## KPbOF (#216)
DFT (r2SCAN) results
energy separation to the next band at the valence band maximum: 0.00 eV

## BaY2O4 (barium yttrium oxide) (#62)
a calculation of effective masses (r2SCAN on HSE06's structure, without spin-orbit coupling) results
energy separation to the next band at the valence band maximum: 0.04 eV

## Cu18MnIn9Ga7HfO36 (#156)
DFT (r2SCAN) results
energy separation to the next band at the valence band maximum: 0.00 eV
minimum splitting between the top two valence bands near the VBM: 0.00 eV
splitting between the spin-up and spin-down valence band maxima: 0.27 eV

## NaPtAsS2 (#29)
DFT (r2SCAN) results
energy separation to the next band at the valence band maximum: 0.06 eV

## BaLu2O4 (#62)
a calculation of effective masses (r2SCAN on HSE06's structure, without spin-orbit coupling) results
energy separation to the next band at the valence band maximum: 0.06 eV

## ordered Ga0.25Al0.75N (#186)
DFT (r2SCAN) results
energy separation to the next band at the valence band maximum: 0.09 eV

## Bi2Si3O9 (#176)
a calculation of effective masses (r2SCAN on HSE06's structure, without spin-orbit coupling) results
energy separation to the next band at the valence band maximum: 0.50 eV

## Sr4Sm4Ga3AlO16 (#1)
DFT (r2SCAN) results
energy separation to the next band at the valence band maximum: 0.07 eV